With r²SCAN, we obtain for P migration by the vacancy mechanism in BN (F-43m) (path: the lowest for long-range travel, on N's site, paired with a vacancy of N, charge +1) (remark: not checked against measurements) a migration barrier of 7.23 eV, a migration volume (positive if pressure raises the barrier) of 3.7 Å³, a slope of the migration barrier with tensile biaxial strain in the (001) plane (minimum over orientations) of -384 meV/%, a slope of the migration barrier with tensile biaxial strain in the (001) plane (maximum over orientations) of 238 meV/%, a slope of the migration barrier with tensile strain under uniaxial stress along [110] (minimum over orientations) of -251 meV/% and a slope of the migration barrier with tensile strain under uniaxial stress along [110] (maximum over orientations) of 160 meV/%.
Calculations on interstitial platinum (Pt_i) diffusion in NiSi (Pnma, no. 62) (c > a > b) with RPBE on r²SCAN geometries (remark: not checked against measurements) yield a migration barrier (along [010]) of 2.60 eV, a migration barrier (within the (100) plane) of 2.73 eV, a migration barrier (in all three dimensions) of 2.79 eV, a solution energy at the highest saddle (against bulk Pt) of 2.97 eV, an energy of the true interstitial above the lowest form, where it takes a host atom's site of 1.66 eV and a migration barrier as a true interstitial, never resting on a host atom's site of 0.95 eV.
With GGA-PBEsol, we obtain for interstitial fluorine (F_i) diffusion in α-quartz GeO2 (P3_121, no. 152) (path: the lowest for long-range travel along one line, charge -1) (remark: not checked against measurements) a migration barrier of 0.26 eV.
With GGA-PBEsol, we obtain for diffusion of the Co self-interstitial along the coincidence interface of Si-terminated CoSi2(111) with Ta-terminated WC-type TaN(0001) (matched at 7:12 surface cells, rotated by 10.9°, TaN strained by -2.2% and -2.2%) (remark: the same calculation in r2SCAN missed its lab check; an idealized interface; may depend on the cell's width) a migration barrier (along [-101]) of 2.33 eV, a migration barrier (along [1-21]) of 2.33 eV, a migration barrier in the easiest direction minus the bulk's of -0.26 eV and a migration barrier in the easiest direction minus the bulk's, plus the segregation energy of -0.29 eV.
Calculations on diffusion of the Sn_Ga-V_Ga complex in wurtzite GaN (path: the lowest for long-range travel within one plane, charge -2) with HSE (remark: not checked against measurements) yield a migration barrier of 2.47 eV.
Calculations on diffusion of the Cu self-interstitial along the coincidence interface of Al-terminated θ-CuAl2(001) with two sheets of graphene (near-coincidence match of 3:20 surface cells, in-plane rotation 15°, misfit accommodated by straining graphene 3.5% and -0.4%) with rev-vdW-DF2 (remark: the same calculation in r2SCAN missed its lab check; an idealized interface) yield a migration barrier (along [010]) of 0.40 eV, a migration barrier (along [-100]) of 0.40 eV, a migration barrier in the easiest direction minus the bulk's of -0.19 eV and a migration barrier in the easiest direction minus the bulk's, plus the segregation energy of -0.65 eV.
Calculations on the Si vacancy on Si-terminated A15 Mo3Si(110) (unreconstructed surface, lowest-energy termination) with GGA-PBEsol (remark: the same calculation in r2SCAN missed its lab check on pure metals' adatoms) yield a migration barrier (along [001]) of 2.38 eV, an activation energy of diffusion, formation plus migration (along [001], stoichiometric crystal at 300 °C) of 4.08 eV, a migration barrier (across [001]) of 2.49 eV and an activation energy of diffusion, formation plus migration (across [001], stoichiometric crystal at 300 °C) of 4.20 eV.
With PBEsol on r²SCAN geometries, we obtain for interstitial sodium (Na_i) diffusion in WSi2 (I4/mmm, no. 139) (remark: not checked against measurements) a migration barrier (within the (001) plane) of 2.27 eV and a upper bound on the migration barrier (in all three dimensions) of 3.43 eV.
With r²SCAN, we obtain for Pd migration by the interstitial mechanism in alpha-Al2O3 (R-3c) (path: the lowest for long-range travel within one plane, charge 0) (remark: not checked against measurements) a migration barrier of 1.60 eV, a migration volume (positive if pressure raises the barrier) of 4.5 Å³, a slope of the migration barrier with tensile biaxial strain in the (001) plane of -8 meV/%, a slope of the migration barrier with tensile strain under uniaxial stress along [100] (minimum over orientations) of -65 meV/% and a slope of the migration barrier with tensile strain under uniaxial stress along [100] (maximum over orientations) of 36 meV/%.
With r²SCAN, we obtain for vacancy-mediated lithium diffusion in Al3Sc (Pm-3m, no. 221) (substitutional on the Al site, paired with V_Al) (remark: not checked against measurements; activation energies built on it missed their lab check) a migration barrier (in all three dimensions) of 1.08 eV and a top of the highest hop in which the guest moves (above the lowest guest-vacancy pair) of 0.67 eV.
Calculations on diffusion of the Ni vacancy along the coincidence interface of NiAl(110) with bcc Ta(110) (matched at 2:3 surface cells, rotated by 0°, Ta strained by 0.1% and 0.1%) with RPBE (remark: the same calculation in r2SCAN missed its lab check; an idealized interface) yield a migration barrier (along [001]) of 1.20 eV.
Calculations on interstitial nitrogen (N_i) diffusion in 3C-SiC (F-43m, no. 216) (path: the lowest for long-range travel, charge 0) with r²SCAN (remark: not checked against measurements) yield a migration barrier of 2.25 eV.
With GGA-PBEsol, we obtain for diffusion of the interstitial N along the Σ3 (112)[1-10] symmetric tilt grain boundary in CsCl-type IrAl (remark: not checked against measurements) a migration barrier (along [1-10]) of 1.25 eV, a migration barrier (along [11-1]) of 1.95 eV, a migration barrier in the easiest direction minus the bulk's of 0.75 eV and a migration barrier in the easiest direction minus the bulk's, plus the segregation energy of -1.21 eV.
With HSE, we obtain for interstitial tungsten (W_i) diffusion in diamond cubic Si (Fd-3m, no. 227) (path: the lowest for long-range travel, charge 0) (remark: a change of spin could lower the barrier) a migration barrier of 2.26 eV.
Calculations on B migration by the interstitial mechanism in wurtzite AlN (P63mc) (path: the lowest for long-range travel within one plane, charge +3) with r²SCAN (remark: not checked against measurements) yield a migration barrier of 1.11 eV, a migration volume (positive if pressure raises the barrier) of 1.4 Å³, a slope of the migration barrier with tensile biaxial strain in the (001) plane of -103 meV/%, a slope of the migration barrier with tensile strain under uniaxial stress along [100] (minimum over orientations) of -67 meV/% and a slope of the migration barrier with tensile strain under uniaxial stress along [100] (maximum over orientations) of 15 meV/%.
With RPBE, we obtain for Ta vacancy in TaSi2 (P6222) (remark: the same calculation in r2SCAN missed its lab check on diffusion in compounds; a lower path may exist) a migration barrier (in the basal plane) of 4.98 eV, an activation energy of diffusion, formation plus migration (in the basal plane, stoichiometric crystal at 300 °C) of 6.75 eV, a migration barrier (along c) of 4.98 eV and an activation energy of diffusion, formation plus migration (along c, stoichiometric crystal at 300 °C) of 6.75 eV.
Calculations on interstitial Mo in Mo3Al (Pm-3n) with RPBE (remark: the same calculation in r2SCAN missed its lab check on diffusion in compounds) yield a migration barrier of 0.34 eV and an activation energy of diffusion, formation plus migration (stoichiometric crystal at 300 °C) of 7.45 eV.
With r²SCAN, we obtain for diffusion of the Al self-interstitial along the Σ3 (112)[1-10] symmetric tilt grain boundary in CsCl-type NiAl (remark: not checked against measurements) a migration barrier (along [1-10]) of 0.99 eV.
Calculations on vacancy-mediated copper diffusion in ZrN (Fm-3m, no. 225) (substitutional on the Zr site, paired with V_Zr) with RPBE on r²SCAN geometries (remark: not checked against measurements; activation energies built on it missed their lab check) yield a migration barrier (in all three dimensions) of 2.90 eV and a top of the highest hop in which the guest moves (above the lowest guest-vacancy pair) of 2.90 eV.
Calculations on interstitial potassium (K_i) diffusion in polar orthorhombic HfO2 (Pca2_1, no. 29) (path: the lowest for long-range travel along one line, charge +1) with HSE (remark: not checked against measurements) yield a migration barrier of 1.65 eV.
Calculations on diffusion of the interstitial N in bulk θ-CuAl2 with RPBE (remark: not checked against measurements) yield a migration barrier of 1.49 eV.
With PBEsol on r²SCAN geometries, we obtain for Mo migration by the vacancy mechanism in Ta2C (P-3m1) (on Ta's site, paired with a vacancy of Ta) (remark: not checked against measurements; activation energies built on it missed their lab check) a migration barrier (within the (001) plane) of 3.35 eV, a upper bound on the migration barrier (in all three dimensions) of 5.82 eV and a top of the highest hop in which the guest moves (above the lowest guest-vacancy pair) of 3.35 eV.
Calculations on interstitial hydrogen (H_i) diffusion in α-quartz SiO2 (P3_221, no. 154) (path: the lowest for long-range travel along one line, charge +1) with r²SCAN (remark: not checked against measurements) yield a migration barrier of 0.42 eV, a migration volume (positive if pressure raises the barrier) of 2.1 Å³, a slope of the migration barrier with tensile biaxial strain in the (001) plane of -7 meV/%, a slope of the migration barrier with tensile strain under uniaxial stress along [100] (minimum over orientations) of -49 meV/% and a slope of the migration barrier with tensile strain under uniaxial stress along [100] (maximum over orientations) of 23 meV/%.
Calculations on Al migration by the vacancy mechanism in Mo (Im-3m) (on Mo's site, paired with a vacancy of Mo) with PBEsol on r²SCAN geometries (remark: not checked against measurements) yield a migration barrier (in all three dimensions) of 1.35 eV, a top of the highest hop in which the guest moves (above the lowest guest-vacancy pair) of 0.67 eV and a solute-vacancy binding energy (positive if they attract) of 0.02 eV.